Computed values

substrate-free HfO2 film 6 cation layers thick, cut parallel to the (-111) plane of the monoclinic P21/c crystal, unpassivated, 44 Å² cell containing 2 Al_Hf and 1 oxygen vacancy, dopants in the first cation layer at the surface | r²SCAN on r²SCAN+rVV10 geometries (remark: not checked against measurements) | Al solution energy referenced to α-Al2O3 and m-HfO2: 0.830 eV per Al | change in the vacuum level difference across the slab relative to the undoped slab (surface closer to the dopants minus surface farther away): 0.18 eV
the gas-phase dissociative ionization e⁻ + MoCl(CO)5 → MoCl(CO)4 + CO⁺ + 2 e⁻ | r²SCAN-D4//ωB97X-D3(BJ) (remark: not checked against measurements) | minimum energy thermochemically required for the reaction at 0 K: 15.03 eV
H2 adsorbed on the clean W(110) surface, molecularly adsorbed at 0.88 per nm² | r²SCAN+rVV10 (remark: this method missed its lab check; partly dissociated, with a bond stretched by over 18%; at best metastable, as a reacted form is lower in r2SCAN+rVV10) | adsorption energy E_ads (negative = exothermic): -0.57 eV
cubic aluminium (No. 225), coherent twin boundary on (111) | DFT-r2SCAN (remark: not checked against measurements) | fault energy per unit area: 64.0 mJ/m² | unrelaxed fault energy: 66.2 mJ/m²
clean Cu(111) vs. methylated amorphous SiO2 as a proxy for SiOCH, with Si-CH3 and OH densities of 2.8 and 1.4 nm⁻², initial uptake of bis(ethylcyclopentadienyl)ruthenium after the inhibitor CF3COOH (100 Pa; a layer with a one-molecule gap in each cell wherever it stays), precursor supplied at 10 Pa | transition-state theory on rev-vdW-DF2//r²SCAN+rVV10 (no better than guessing on published processes) (remark: this method missed its lab check on sticking probabilities; first steps on ideal surfaces, not a film's selectivity; one patch of a glass that a learned potential made; the limits are for a further step that takes 1 s or no time; the slab may have a lower form; this approach missed its lab check on selectivity; uptake on Cu(111) is rough; uptake on SiOCH may be too high) | log10 uptake-rate ratio, Cu(111) over SiOCH, at 150 °C (lower bound): 7.3 | log10 uptake-rate ratio, Cu(111) over SiOCH, at 350 °C (lower bound): 8.9 | upper end of the range of log10(rate on Cu(111) / rate on SiOCH) for uptake at 150 °C: 10.2 | upper end of the range of log10(rate on Cu(111) / rate on SiOCH) for uptake at 350 °C: 10.4
polar orthorhombic (Pca21) Hf0.5Zr0.5O2 with Cd on 6.25% of the cation sites and compensating vacancies on 3.12% of the O sites, stress-free, one quasi-random Hf15Zr15Cd2O62 cell, lowest unconstrained path found for polarization reversal in 32 formula units | DFT-PBEsol (remark: not checked against measurements) | transition-state energy for polarization switching, relative to the initial polar state: 30.4 meV per formula unit
aluminium nitride, substitutional silicon on the nitrogen site, charge +1, spin 1, about Cs symmetry, nucleus: Al with 4 N at 1.86 to 1.93 Å, 4.7 Å from the atom with the most spin, mean of 2 alike | DD-PBE0 on HSE06 geometries (remark: the sign means little, as η is near 1) | ²⁷Al nuclear quadrupole coupling constant (NQCC): -6.02 MHz
*CH2CHCHC → *CHCHCHC + *H over Mo(110) | RPBE//rev-vdW-DF2 | reaction barrier measured from the adsorbed reactant: 0.35 eV
first-order saddle point along the gas-phase silylation pathway from TiI4 + SiH2Cl2 to Ti(SiHCl2)I3 + HI, on the S = 0 spin surface | ωB97X-D3(BJ) | imag. freq. (abs. value): 456 cm^-1 | Ti···H separation in the additional bonding contact between the reactants: 2.22 angstrom | Ti–H Mayer BO (additional inter-reactant bond): 0.13 | I···Si separation in the additional bonding contact between the reactants: 3.12 angstrom | I–Si Mayer BO (additional inter-reactant bond): 0.14 | net charge of the first reactant fragment from Hirshfeld population analysis: 0.10 e
gaseous SbCl2(NHMe)⁺, doublet, cation of: dichloro(methylamido)antimony | ωB97X-D3(BJ) (remark: the ion is at best metastable) | center–ligand internuclear distance R(Sb–Cl): 2.284 angstrom | Sb-N internuclear distance: 2.199 angstrom | bond angle ∠(Cl–Sb–Cl): 98 ° | Cl–Sb–N angle: 89 °
dissociation of adsorbed CH3CH2CH2CH into CH3CH2CH2C* and H* on Si-terminated C54 TiSi2(111) | optB88-vdW//rev-vdW-DF2 (remark: not checked against measurements) | energy change of the surface reaction, each species adsorbed on its own: 0.12 eV
polar orthorhombic (Pca21) ZrO2 with La on 12.5% of the cation sites, Ce on 6.25% of the cation sites and compensating vacancies on 3.12% of the O sites, stress-free, one quasi-random Zr26La4Ce2O62 cell | DFT-r2SCAN (remark: the polar phase is strongly distorted) | average clamped static dielectric constant: 30.6 | static dielectric constant for E ∥ a (long axis), clamped cell: 25.9 | clamped static relative permittivity along b: 30.8 | low-frequency dielectric constant along [001], the polar axis, at constant strain: 35.0
a Si dangling bond (backed by two O and one Si) near the interface of SiO2 on Si0.75Ge0.25(110) strained to Si, 1.4 Å into the amorphous SiO2 from interface 1, total charge 0, reaction: Si-H + HF → Si-F + H2 | DFT-r2SCAN (remark: one path at one site in one model; not checked against measurements) | forward reaction barrier: 1.45 eV
TiN(001)/monoclinic HfO2(010)/TiN(001) capacitor with excess oxygen (3.7 atoms/nm²), O atom (bonded to 3 Hf at 2.07 to 2.27 Å; 2.3 Å from the defect's centre; 4.7 Å into the monoclinic HfO2(010) from the electrode's outer plane) at an O vacancy (4.3 Å into the monoclinic HfO2(010) from the electrode's outer plane) in a stack | PBEsol ΔSCF on r²SCAN geometries (remark: atoms' shifts narrowly missed their lab check; one small model of the interface; includes a wider rearrangement of the stack; the shift's zero is unsure by a few tenths of an eV) | O 1s core-level shift relative to the mean binding energy 3 to 5.5 Å from the metal in defect-free monoclinic HfO2(010): 0.03 eV | initial-state O 1s binding-energy shift with respect to the mean peak position 3–5.5 Å from the metal in monoclinic HfO2(010) without the defect: 0.15 eV | final-state (screening) component of the O 1s binding-energy shift with respect to the mean peak position 3–5.5 Å from the metal in monoclinic HfO2(010) without the defect: -0.12 eV
rhombohedral Ca2Pd3Ge (No. 166), relaxed using the r2SCAN functional | LAK | Fermi velocity averaged over the Fermi surface: 7.27 ×10⁵ m/s
C interstitial at the asymmetric Σ75 (3 -4 0)/(2 -11 10) GB (θ = 52.2°) in CsCl-structured NiAl, site no. 35 of 108 in order of increasing energy from a machine-learning potential, 0.81 solutes per nm² | RPBE (remark: not checked against measurements; may depend on the cell's size) | E_seg (vs. most stable site in bulk NiAl, negative = bound): -1.03 eV
amorphous In-Ga-Zn-O (In:Ga:Zn = 3:2:1), O atom (neighbours In at 2.11 Å (which has 6 O), In at 2.15 Å (5 O), In at 2.19 Å (6 O), Zn at 2.20 Å (5 O); 3.28 Å from the defect) at an O vacancy (charge +1; the missing O was bonded to 2 In and 2 Ga; nearest metals In at 2.1 Å, Ga at 2.3 Å, In at 2.3 Å, Ga at 2.4 Å and In at 3.0 Å) | HSE06 on r²SCAN geometries (remark: a learned potential made the glass; it may ionize in a larger cell; this form is never the stable one in HSE06) | local s spin magnetization inside the PAW sphere: 0.009 electrons | on-site p spin magnetisation within the PAW radius: 0.035 electrons
amorphous In-Ga-Zn-O (In:Ga:Zn = 1:1:4), Zn atom (bonded to 4 O at 1.96 to 2.05 Å) (the higher in coupling of 2 such), non-defective cell, melt-quench realization 4 | HSE06 on r²SCAN geometries (remark: such values missed their lab check; a learned potential made the glass) | QCC C_Q for Zn-67: 24.9 MHz
clean InP(110), reaction Mg (adatom) + In (top layer) → Mg (top layer) + In (adatom) (an adatom's exchange into the top layer), 1.47 nm² cell | transition-state theory on HSE06-D3(BJ)//r²SCAN+rVV10 (remark: not checked against measurements; its electronic state is in doubt) | log10[k(400 °C)/s⁻¹]: 6.8 | log10[k(550 °C)/s⁻¹]: 7.9 | log10[k(700 °C)/s⁻¹]: 8.7
c-Ge (Fd-3m) at a substitutional Sn doping level of 6.8×10²⁰ cm⁻³ (atomic fraction 1.56%), non-SOC calculation, ordered array of neutral impurities, host at its undoped r2SCAN lattice constants, conduction band edge defined at L | TASK on r²SCAN geometries (remark: not checked against measurements) | free-carrier-to-dopant ratio n_free/N_dop (carriers in host bands): 0.00
gaseous AlMe(nBu)⁺, singlet, cation of: butyl(methyl)aluminium | ωB97X-D3(BJ) | Hirshfeld charge on Al: 0.75 e | total Hirshfeld charge of the methyl group: -0.04 e | Hirshfeld charge on the butyl ligand: 0.29 e
an isolated pair of neutral Ru and Cs atoms, lowest electronic state found, relative to the separate atoms | scalar-relativistic PBE0 (remark: not checked against measurements) | two-body interaction energy at 2.4 Å separation: -0.497 eV
(La,Al):ZrO2, tetragonal P42/nmc, 6.25% La plus 6.25% Al cation-site substitution with compensating vacancies on 3.12% of O sites, unstressed, disorder represented by a single Zr28La2Al2O62 quasirandom cell | r²SCAN+rVV10 (remark: not checked against measurements; the tetragonal cell is distorted, and is tetragonal only on average) | bulk modulus (Voigt–Reuss–Hill average): 201 GPa | Hill shear modulus, GH: 76 GPa
amorphous ZrO2, reaction Zr-O + NH3 → Zr-NH2 + H-O of one molecule with one Zr-O bond, at one 2.02 Å bond picked for a low transition state, with the attacked Zr bonded to 6 O, and the leaving O to 3 Zr at angles of 130° and 132° to the bond | PBE0-D3(BJ) on r²SCAN+rVV10 geometries (remark: barely checked against measurements; a learned potential made the glass; other bonds change too; probably about 0.2 eV too low, to judge by coupled cluster on molecules; the search is unsure in glasses with a metal; includes the molecule's move from another atom, where it may react more easily; the attacked bond doesn't fully break) | activation energy relative to the molecule's lowest-energy state next to the bond: 0.84 eV
amorphous SiO2 with 4.1 OH per nm², reaction O-H* + Hf(OtBu)4 → O-Hf(OtBu)3* + tBuOH (Hf(OtBu)4 = tetrakis(tert-butoxo)hafnium) at a full inhibitor layer of acetic acid (bound by AcOH + OH* → C2H3O2* + H2O; 3.4 per nm²), 1.45 nm² cell, gas at 10 Pa | transition-state theory on ωB97M-V//r²SCAN+rVV10 (remark: not checked against measurements; an unconfirmed saddle; one patch of a glass that a learned potential made; the separated products may be too high; the slab has a lower form; with estimated vibrations) | log10 of the net turnover frequency in s⁻¹ at 150 °C, neglecting competing reactions: 1.4 | log10 of the net turnover frequency in s⁻¹ at 250 °C, neglecting competing reactions: 0.0 | log10 of the net turnover frequency in s⁻¹ at 350 °C, neglecting competing reactions: -1.0
8-formula-unit anatase TiO2 supercell with 1 Si substituted for Ti, Cm-symmetry film with +2% equibiaxial strain in the (101) plane | HSE06 on r²SCAN+rVV10 geometries (remark: not checked against measurements) | calculated Eg: 3.39 eV
monoclinic P21/c HfO2 doped with 6.25% Si on the cation sites, Hf30Si2O64 SQS supercell, one configuration, matched to the polar phase's (001) plane at +2% biaxial strain, own lowest-energy orientation | r²SCAN+rVV10 | effective coordination number of silicon: 4.4 | average bond distance of Si to its bonded neighbors: 1.723 angstrom | effective coordination number of hafnium: 6.5 | average bond distance of Hf to its bonded neighbors: 2.116 angstrom | effective coordination number of oxygen: 3.1 | average bond distance of O to its bonded neighbors: 2.072 angstrom
reaction Ta(N(CH3)2)5(g) + 3/2 [AlCl3]2(g) + 2 H2(g) → Al3Ta(s) + 5 CH3NCH2(g) + 9 HCl(g) | ωB97M-V with measured sublimation enthalpies and rev-vdW-DF2's formation energy of the solid (remark: this method missed its lab check) | 298 K reaction enthalpy: 16.33 eV
low-density a-InGaZnO4 (ρ = 5.53 g/cm³), O atom (of a hydroxyl; neighbours Ga at 1.91 Å (which has 4 O), In at 2.08 Å (5 O); H at 0.989 Å; 0.99 Å from the defect) at interstitial H (charge +1; as a hydroxyl; nearest metals Ga at 2.4 Å, Ga at 2.5 Å, In at 2.7 Å, Ga at 2.8 Å and In at 3.5 Å) | HSE06 ΔSCF on r²SCAN geometries (remark: a learned potential made the glass; without the cell's charged background, about 0.2 eV higher per unit of positive charge) | O 1s binding energy relative to the average for oxygen in the defect-free film: 1.71 eV
the aqueous cleavage of the Ga-As bond of GaCl2(H2O)-AsH2 (a cluster model of GaAs) by HF, 3 further explicit waters, etchant at 1 mol/L, a path on which the metal first binds the new group | PBE0-D3(BJ)/SMD//B3LYP-D4 (remark: this method missed its lab check; in ωB97M-V/SMD it lies below a neighboring minimum, so is no barrier from that side; includes the metal's uptake of water; the metal may hold too few waters) | free energy of the third transition state (Ga-As bond breaking) with respect to the isolated reactants at 25 °C: 15.8 kJ mol⁻¹
reaction AlH(CH3)2(g) + SiH2Cl2(g) → Al(SiHCl2)(CH3)2(g) + H2(g) | ωB97M-V//ωB97X-D3(BJ) (remark: not checked against measurements) | activation enthalpy at 298 K relative to the separated reactants on the singlet surface: 104.9 kJ mol⁻¹
amorphous In-Ga-Zn-O (In:Ga:Zn = 1:1:2), O atom (bonded to 2 In, 1 Ga and 1 Zn; 2.99 Å from the defect) at interstitial H (charge -1; as H on metal; nearest metals Zn at 1.5 Å, In at 2.0 Å, In at 3.3 Å, Zn at 3.6 Å and In at 3.7 Å) | DFT-r2SCAN (remark: such values missed their lab check; a learned potential made the glass; usually not the lowest form at this charge; includes a lasting rearrangement of the glass; the sign means little, as η is near 1) | ¹⁷O QCC (C_Q): 1.41 MHz | quadrupolar asymmetry parameter ηQ: 0.94